Computed values

According to BLYP, a HfPd2Au(110) slab [#123] (4.8 Å film) has a work function of 4.15 eV.
At the r2SCAN level, a thin film exposing the (010) face of VCr (about 10 Å thick ({110} on the underlying cubic axes), with Mo for the outermost Cr) shows a density of electronic states g(E) within roughly 0.2 eV on either side of the Fermi level of 0.766 states/eV per atom.
At the LAK level, Na2Sb2Se3S [#6] (remark: doubtful: it includes the strain energy of another functional's geometry) shows a ΔH_mix relative to NaSbSe2 (R-3m) and NaSbS2 (R-3m) of -4.155 meV/atom.
At the vdW-DF2 level, the (11-20) surface of MoRu4Co [P-6m2] (8.1 Å film) shows a density of electronic states g(E) within roughly 0.2 eV on either side of the Fermi level of 1.338 states/eV per atom, an electron spin polarization in an energy window around EF of -8.02 % and a maximum site-projected spin moment of 1.722 μ_B.
At the LDA level, a substitutional Rh impurity at the Si site (Rh_Si) in tetragonal FeSi2 (1 in 16) (remark: doubtful: it includes the strain energy of another functional's geometry) shows a ΔE_sub of 0.54 eV.
At the r2SCAN+rVV10 level, a substitutional In impurity at the Mg site (In_Mg) (4-fold site) in Mg2Zn4S5Te [#143] (1 in 6) shows a net magnetic moment of the simulation cell (spin only) of 1 μ_B and a maximum site-projected spin moment of 0.252 μ_B.
According to HSE06, a substitutional Sb impurity at the As site (Sb_As) in CdSnPAs [#24] (1 in 8) has a calculated widest band gap in the vicinity of the Fermi level of 0.656 eV and a calculated HOMO-LUMO gap of 0.656 eV.
At the BEEF-vdW level, a sheet of TiMoS4 [Cm] (1 layer) shows a conduction band minimum below the vacuum level of 6.35 eV.
At the BEEF-vdW level, a PtCoGe(11-20) slab [#156] (8.1 Å film) shows a density of electronic states g(E) within roughly 0.2 eV on either side of the Fermi level of 0.853 states/eV per atom, an electron spin polarization in an energy window around EF of -43.67 % and a maximum site-projected spin moment of 1.583 μ_B.
According to PET-OMat-S (machine-learned potential), a substitutional Ge impurity at the Al site (Ge_Al) (12-fold site) in Mn3CoAl4 [#123] (1 in 16) has a ΔE_sub of 0.46 eV.
According to HSE06, a Cd5ZnTe6(10-10) slab [#157] (20.4 Å film) has an average distance from each atom to its closest neighbor of 2.752 Å, a separation of the film's two opposite outermost atomic planes of 18.86 Å and a separation of the closest pair of atoms of 2.634 Å.
According to r2SCAN, a substitutional S impurity at the Br site (S_Br) in Cs2PdI2Br4 [#139] (1 in 16) has an a of 8.559 Å, a c of 9.008 Å, an average distance from the dopant site to its nearest neighbor of 2.254 Å and a change in average atomic volume of -0.556 %.
At the PBEsol level, a KCO2H(010) slab [#63] (10.2 Å film) shows an E_vac − E_VBM of 6.22 eV.
According to LDA, an AgCuZn2(100) slab [#119] (5.6 Å film) has a density of electronic states g(E) within roughly 0.2 eV on either side of the Fermi level of 0.288 states/eV per atom.
According to LDA, SnPt11Al4 [#123] (middle pair) has a density of electronic states g(E) within roughly 0.4 eV on either side of the Fermi level of 0.249 states/eV per atom.
At the r2SCAN+rVV10 level, a neutral Ag vacancy (V_Ag) in CoAg3C6N6 [#162] (32-atom cell) shows a net magnetic moment of the simulation cell (spin only) of 0.984 μ_B and a maximum site-projected spin moment of 0.243 μ_B.